Simulation summary

[r2SCAN+rVV10] F₂NNb (space group P2₁/c, monoclinic): volume per atom = 13 Å³ per atom
[DFT (r2SCAN)] B₂Ti₃Y₂ (space group Pmmn, orthorhombic): maximum on-site magnetic moment = 0.84 μ_B, magnetization = 0.00 T, unsigned degree of spin polarisation at E_F = 0.00 %, ferromagnetic stabilization energy relative to the lowest competing magnetic order = -41 meV per magnetic atom
[DFT (r2SCAN)] Ba₂O₅Sr₃ (space group R3̄m, rhombohedral): E_form = -2.8 eV/atom
[DFT (r2SCAN)] InN₂TiW (space group P3m1, trigonal), treated as non-magnetic: volume per atom = 13 Å³ per atom